Task: estimate the PET-OMAD-S (machine-learned potential) result for a 2D sheet of ordered TlCl₀.₅I₀.₅ (in-plane ε_xx = ε_yy = +3%).
Answer: elastic strain energy 8.978 meV per atom and mean normal membrane stress (tension positive) 0.804 N/m

Task: estimate the SevenNet-0 (machine-learned potential) result for ordered LiTa₀.₅Nb₀.₅O₃ (R-3) (-3.6% [0001] uniaxial strain, lateral dimensions fixed).
Answer: elastic strain energy 10.60 meV per atom and uniaxial stress (tension positive) -8.604 GPa

Task: estimate the GFN1-xTB (tight binding) result for SnSi3 (P-4m2) (+2.4% shear strain between [001] and [100]).
Answer: elastic strain energy 1.678 meV per atom and τ 0.931 GPa

Q: What does LDA give for ordered Hf₀.₅Zr₀.₅O₂ (Pmmn) (+1% uniaxial deformation along [100])?
A: The elastic strain energy is 0.803 meV per atom and the uniaxial stress (tension positive) is 2.602 GPa.

Task: estimate the PET-OMAD-S (machine-learned potential) result for a 2D sheet of PdNb₂Te₆ (in-plane ε_xx = ε_yy = -1.5%).
Answer: elastic strain energy 3.109 meV per atom and mean normal membrane stress (tension positive) -0.866 N/m

Task: estimate the GGA-PBE result for ordered InAl₀.₅Ga₀.₅O₃ (R3) (biaxially strained by +2.4% in the (0001) plane, cell otherwise fixed) (remark: doubtful).
Answer: elastic strain energy 17.00 meV per atom

Task: estimate the EAM (force field) result for MoAg₆ (Fm-3m) (-1.5% uniaxial deformation along [111]).
Answer: elastic strain energy 1.702 meV per atom and uniaxial stress (tension positive) -1.924 GPa

Q: What does revPBE give for CaF₂ (Pmc2₁) (+2.25% shear deformation between [100] and [010])?
A: The elastic strain energy is 0.036 meV per atom and the τ is 0.039 GPa.

Task: estimate the optB88-vdW result for RuAl₂ (I4/mmm) (biaxially strained by +1% in the (001) plane, cell otherwise fixed).
Answer: elastic strain energy 3.298 meV per atom and mean in-plane stress (negative in compression) 3.554 GPa

Task: estimate the PET-OMat-S (machine-learned potential) result for WGeSi (Cm) (biaxially strained by +2% in the (001) plane, cell otherwise fixed).
Answer: elastic strain energy 15.30 meV per atom and mean in-plane stress (negative in compression) 8.011 GPa

Task: estimate the PET-OMat-S+D3(BJ) (machine-learned potential) result for a 2D sheet of CaSnO₂ (in-plane ε_xx = ε_yy = +0.8%).
Answer: elastic strain energy 0.798 meV per atom and mean normal membrane stress (tension positive) 0.399 N/m

Task: estimate the GGA-PBE result for Ni₆MnO₈ (R-3m) (biaxial ε_∥ = +0.5%, (0001) plane) (remark: doubtful).
Answer: elastic strain energy 0.306 meV per atom

Q: What does GGA-PBE give for double perovskite MgLa₂TiO₆ (+1% uniaxial deformation along [100])?
A: The elastic strain energy is 0.805 meV per atom and the uniaxial stress (tension positive) is 2.119 GPa.

Task: estimate the SevenNet-0 (machine-learned potential) result for HfVN₂ (Pmmm) (biaxial ε_∥ = -1.5%, (001) plane).
Answer: elastic strain energy 8.391 meV per atom and mean in-plane stress (negative in compression) -8.953 GPa

Q: What does MACE-MPA-0 (machine-learned potential) give for GeY₂S₄ (I-4m2) (+2.25% [001] uniaxial strain, lateral dimensions fixed)?
A: The elastic strain energy is 4.418 meV per atom and the uniaxial stress (tension positive) is 2.506 GPa.

Q: What does GGA-PBEsol give for Ge3Si3N8 (Pm) (-1.5% biaxial strain in the (100) plane)?
A: The elastic strain energy is 6.623 meV per atom and the mean in-plane stress (negative in compression) is -6.120 GPa.

Q: What does PBE+D3(BJ) give for NbSe₂Br₂ (C2/m) (biaxial ε_∥ = +1.2%, (001) plane)?
A: The elastic strain energy is 2.353 meV per atom and the mean in-plane stress (negative in compression) is 1.224 GPa.

Q: What does GGA-PBE give for InGa3Al2N6 (Cm) (-1% biaxial strain in the (001) plane)?
A: The elastic strain energy is 2.410 meV per atom and the mean in-plane stress (negative in compression) is -3.236 GPa.

Task: estimate the GFN1-xTB (tight binding) result for ordered Si₀.₅Ge₀.₅ (Cm) (biaxial ε_∥ = -1.6%, (010) plane).
Answer: elastic strain energy 5.676 meV per atom and mean in-plane stress (negative in compression) -2.484 GPa

Task: estimate the PET-OMAD-S+D3(BJ) (machine-learned potential) result for Ba2ZrTiO6 (Fm-3m) (+4.5% biaxial strain in the (001) plane, other dimensions held).
Answer: elastic strain energy 59.81 meV per atom and mean in-plane stress (negative in compression) 14.35 GPa

Q: What does Tersoff (force field) give for quartz (SiO₂) (P3₂21) (biaxial ε_∥ = +2.4%, (0001) plane)?
A: The elastic strain energy is 5.138 meV per atom and the mean in-plane stress (negative in compression) is 2.508 GPa.

Task: estimate the GGA-PBE result for Cs₄GaNbBr₁₂ (R-3m) (+1% [1-100] uniaxial strain, lateral dimensions fixed).
Answer: elastic strain energy 0.067 meV per atom and uniaxial stress (tension positive) 0.107 GPa

Q: What does MACE-MPA-0 (machine-learned potential) give for ordered AlP₀.₇₅As₀.₂₅ (I-42m) (biaxially strained by +1% in the (001) plane, cell otherwise fixed)?
A: The elastic strain energy is 2.711 meV per atom and the mean in-plane stress (negative in compression) is 2.005 GPa.

Q: What does rVV10 give for ordered W₀.₅Mo₀.₅Se₁.₇₅Te₀.₂₅ (Cm) (biaxial ε_∥ = -0.75%, (100) plane)?
A: The elastic strain energy is 1.528 meV per atom and the mean in-plane stress (negative in compression) is -1.476 GPa.

Q: What does PET-MAD-S 1.6 (machine-learned potential) give for Si2CGe (Pm) (-2.25% biaxial strain in the (001) plane)?
A: The elastic strain energy is 14.13 meV per atom and the mean in-plane stress (negative in compression) is -6.934 GPa.

Q: What does GGA-PBE give for ordered CuIn₀.₅Al₀.₅O₂ (P-3m1) (-1.5% uniaxial deformation along [0001])?
A: The elastic strain energy is 2.937 meV per atom and the uniaxial stress (tension positive) is -5.050 GPa.

Task: estimate the GFN1-xTB (tight binding) result for TiMoS₄ (P-6m2) (biaxial ε_∥ = -1.5%, (0001) plane) (remark: doubtful: it relaxed to a cell whose proportions differ from the given one's by over 8%).
Answer: elastic strain energy 4.297 meV per atom and mean in-plane stress (negative in compression) -2.896 GPa

Task: estimate the GFN1-xTB (tight binding) result for h-BN (+3% uniaxial deformation along [11-20]).
Answer: elastic strain energy 18.96 meV per atom and uniaxial stress (tension positive) 21.71 GPa

Q: What does LDA give for InAlO3 (R32) (+2.25% uniaxial strain along [0001])?
A: The elastic strain energy is 4.009 meV per atom and the uniaxial stress (tension positive) is 5.595 GPa.

Task: estimate the GGA-PBEsol result for ordered Cd₀.₇₅Zn₀.₂₅S (P-43m) (+1.5% shear deformation between [001] and [110]).
Answer: elastic strain energy 0.485 meV per atom and τ 0.452 GPa

Task: estimate the EAM (force field) result for CsCl-type CuZr (biaxial ε_∥ = +3%, (111) plane).
Answer: elastic strain energy 20.83 meV per atom and mean in-plane stress (negative in compression) 6.232 GPa

Q: What does r2SCAN+rVV10 give for a 2D sheet of Hf₃SnSe₂S₆ (in-plane ε_xx = ε_yy = +3%)?
A: The elastic strain energy is 19.46 meV per atom and the mean normal membrane stress (tension positive) is 2.510 N/m.